Simulation summary

When Ti3CrAl2 [P-3m1, no. 164] is calculated with r²SCAN, the energy of formation is -0.28 eV/atom. Experiment gives Al2O3 (R-3c) a density of 3.97 g/cm³ (α (corundum), 298 K) and a cohesive energy of 6.38 eV per atom (rhombohedral, atomization enthalpy at 298 K, thermochemical cycle). When sapphire (aluminum(III) oxide) is calculated with r²SCAN, the density is 3.99 g/cm³, the energy above competing phases is -313 meV/atom and the cohesive energy is 6.45 eV/atom. We ran Boltzmann equation in r²SCAN, with Ta's mass set to 49 on wolframite-type indium orthotantalate (temperature: 300, grain: 20, mass of: Ta, mass: 49.0) and found that its share of the lattice thermal conductivity that is tunnelling between modes at 300 K by the Boltzmann equation in r2SCAN, with one element's mass changed is 2.97 %, its share of the heat-carrying phonons' scattering that is by four-phonon collisions at 300 K by the Boltzmann equation in r2SCAN, with one element's mass changed is 3.6 %, its free path beyond which half of the heat is carried at 300 K by the Boltzmann equation in r2SCAN, with one element's mass changed is 54.8 nm, its lattice thermal conductivity along a at 300 K by the Boltzmann equation in r2SCAN, with one element's mass changed is 11.62 W/(m K), its lattice thermal conductivity along b at 300 K by the Boltzmann equation in r2SCAN, with one element's mass changed is 8.61 W/(m K) and its lattice thermal conductivity along c at 300 K by the Boltzmann equation in r2SCAN, with one element's mass changed is 14.34 W/(m K). When La6N5(10-1) [C2/m, no. 12] is calculated with r²SCAN, the work function is 2.14 eV. We ran r²SCAN+rVV10 on LaGaBiSb [C2221, no. 20] and found that its bulk modulus is 61 GPa. When AsPO5 [P212121] is calculated with r²SCAN, the electronic permittivity by r2SCAN is 3.08. We ran r²SCAN, from the optical spectrum on PaSc2Fe [Pnma, no. 62] and found that its plasma energy of the free electrons is 1.92 eV. When Pd4AuB(20-1) [C2/c, no. 15] is calculated with r²SCAN, the surface energy is 1.46 J/m2. We ran a fit to the RPA's screening (on r²SCAN's bands) on MgZn2Se3 [Cc, no. 9] and found that its inverse range of the screening is 1.18 Å⁻¹. When ZrMoGe [Pnma, no. 62] is calculated with r²SCAN, the shear modulus is 97 GPa and the Young's modulus is 246 GPa. When Sc2AsS [R-3m, no. 166] is calculated with r²SCAN, the root-mean-square Fermi velocity is 6.92 10⁵ m/s, the plasma frequency along a is 4.74 eV, the plasma frequency along b is 4.74 eV and the plasma frequency along c is 5.17 eV. We ran r²SCAN on Ba6PtCu [R-3] and found that its volume is 51.6 Å³/atom. We ran r²SCAN on Th2AlH4 [I4/mcm, no. 140] and found that its net moment is 0.00 μB/atom. We ran r²SCAN+rVV10 on CuZn3InS5 [P1, no. 1] and found that its largest acousto-optic figure of merit for longitudinal sound is 6.81 10⁻¹⁵ s³/kg, its largest Brillouin figure n⁷p²/ρv is 61.7 10⁻⁹ m² s/kg, its change of the mean refractive index with pressure is -1.78 10⁻³ per GPa and its largest stress-optic coefficient is 20.61 per TPa. When Sr2Ga [Pnma] (spin-orbit: if heavy) is calculated with r²SCAN, the resistivity at 300 K of a square wire 8 nm wide in r2SCAN, with any correction for spin-orbit coupling is 145.4 μΩ cm. We ran Boltzmann equation in the hybrid HSE06+D3 on alpha-VO(SO4) [P4/n] and found that its share of the lattice thermal conductivity that is tunnelling between modes at 300 K by the Boltzmann equation in HSE06 is 2.01 % and its mean width of the phonons, as a share of their frequency, at 300 K by the Boltzmann equation in HSE06 is 1.03 %. When the (321) surface of A15 Mo3Os [Pm-3n] is calculated with r²SCAN, the surface energy is 3.20 J/m2. We ran r²SCAN on Y8Si11 [Imm2] and found that its bulk modulus is 91 GPa. We ran HSE on Sr2Ti3O8 [Cmmm, no. 65] and found that its computed least direct gap is 3.34 eV. When InGaSe3 [P61] is calculated with r²SCANh, the electronic permittivity is 6.33, the lowest optical vibration at Γ is 30 cm⁻¹ and the highest vibration at Γ, with the longitudinal shift is 285 cm⁻¹. When FePt2(103) [I4/mmm, no. 139] is calculated with r²SCAN, the work function is 5.15 eV. We ran r²SCAN+rVV10 on Cu2HgSnSe3S [Cm, no. 8] and found that its volume is 23.4 Å³/atom. When MgCdZn2O4 [Pc, no. 7] (temperature: 300) is calculated with derived from AMSET without the carriers' screening of phonons (r²SCAN's bands fitted to HSE06's, with spin-orbit coupling), and from the phonons' Boltzmann equation (r²SCAN), the peak figure of merit with electrons at 900 K for the lattice scaled from 300 K is 0.0815. We ran r²SCAN+rVV10 on BaTeS3 [Pnma, no. 62] and found that its shear modulus is 17 GPa and its Young's modulus is 44 GPa. We ran r²SCAN+U+rVV10 on iron(III) oxychloride [Pmmn, no. 59] and found that its shear modulus is 28 GPa and its Young's modulus is 70 GPa. Experiment gives HfTiO4 (Pbcn) a density of 7.21 g/cm³. We ran r²SCAN+U on HfTiO4 [P2/c] and found that its density is 7.64 g/cm³. When ordered Mg0.2Zn0.8Te [I-4, no. 82] is calculated with HSE, the computed least direct gap is 2.50 eV. When half-Heusler TaRhSn is calculated with r²SCAN, the bulk modulus is 181 GPa. When Ta2V3Si [P63/mmc] is calculated with r²SCAN, the spin polarisation of the current, negative for the minority spin is 0.00 %, the lowest plasma frequency of any direction is 3.12 eV, the highest plasma frequency of any direction is 4.02 eV, the resistivity times mean free path is 12.3 10⁻¹⁶ Ω m², the resistivity times mean free path, along the best axis is 9.3 10⁻¹⁶ Ω m² and the resistivity times mean free path, along the worst axis is 14.8 10⁻¹⁶ Ω m². When Mn5Ni8Sn3 [Pm-3m, no. 221] is calculated with r²SCAN, the volume is 13.4 Å³/atom. When Na2Zn2O3 [P21/c, no. 14] is calculated with r²SCAN, the computed least direct gap is 1.57 eV. When Sc8C2N3(310) [C2/m, no. 12] is calculated with r²SCAN, the work function is 3.18 eV.